DFT results

TiVB2 in Pmma | PBEsol | V/N: 9.6 Å3/atom
Sc5TiN6 in C2/m | r2SCAN | V/N: 11.0 Å3/atom
SrCdHf₂N₄ in R3̄m | r2SCAN+rVV10 | V/N: 13.3 Å3/atom
CaYSbS in R3m | rev-vdW-DF2 | V/N: 26.3 Å3/atom